First-principles data

* molybdenum (Mo) in No. 229, cleavage fracture on a (100) plane decorated with Re_Mo substitutional defects, rhenium sheet concentration 2.52/nm², equivalent to 1 in every 4 primitive planar cells, neutral supercell, split at an interlayer distance of 1.58 Å: RPBE on rescaled r2SCAN geometries (remark: not checked against measurements; may be of another magnetic state) rigid ΔW_sep per Re atom (doped minus pure crystal) 0.15 eV, ideal cleavage strength (rigid separation, estimated at the opening where the r2SCAN stress peaks) 37.8 GPa, relative change in peak traction compared with the pure crystal, estimated at the r2SCAN peak opening 1.9 %